DFT-PBEsol run on WVO4 [Pmn21], (100) surface, 7.0 Å film (remark: doubtful) finished: magnetic moment = 0.1 μB/atom
DFT-PBEsol run on Rh5CoAl4, (110) slab, around 8 angstroms thick, outermost aluminum swapped out for gallium finished: magnetic moment = 0.3 μB/atom
DFT-PBEsol run on Nb2Co7, (001) slab, around 12 angstroms thick, outermost cobalt swapped out for ruthenium finished: magnetic moment = 0.2 μB/atom
DFT-r2SCAN run on Mn4FeNi5 [C2/m] finished: magnetic moment = 2.3 μB/atom
DFT-HSE06 run on ZrFe4Si2 [P42/mnm, no. 136], (100) surface plane, 6.8 Å slab finished: magnetic moment = 1.6 μB/atom
DFT (LDA) run on BaV2CoO8 [P-3, no. 147], (10-10) surface plane, 8.9 Å slab finished: magnetic moment = 0.2 μB/atom
DFT-PBEsol run on NaCl-type NdN, (110) surface plane, 5.3 Å slab finished: magnetic moment = 1.5 μB/atom
vdW-DF2 run on Sr3MnNi2O9 [P-3m1, no. 164] finished: magnetic moment = 0.2 μB/atom
DFT-PBEsol run on CrAl12, (001) slab, around 8 angstroms thick, outermost aluminum swapped out for zinc finished: magnetic moment = 0.2 μB/atom
GAM run on CoPd [P-6m2, no. 187] finished: magnetic moment = 1.1 μB/atom; vs expt.: CoPd (phase not stated): saturation moment per atom 1.16 μB
WC run on Ni3AgCoCuSn2 [Pm, no. 6] finished: magnetic moment = 0.1 μB/atom
DFT-r2SCAN run on IrRh2Co4 [C2/m, no. 12], (100) surface plane, 8.5 Å slab finished: magnetic moment = 1.4 μB/atom
rMS-RPBEl run on Fe2PdNi [I4/mmm, no. 139] finished: magnetic moment = 1.7 μB/atom
r²SCAN+SOC run on CeAu4Zn2 [I4/mmm, no. 139] finished: magnetic moment = 0.1 μB/atom
DFT-PBEsol run on Zr3Cr2N5 [C2/m], (100) surface, 17.5 Å film finished: magnetic moment = 0.5 μB/atom
DFT-r2SCAN run on KCrOsO6 [P312, no. 149], (11-20) surface plane, 7.6 Å slab (remark: not the ground state) finished: magnetic moment = 0.1 μB/atom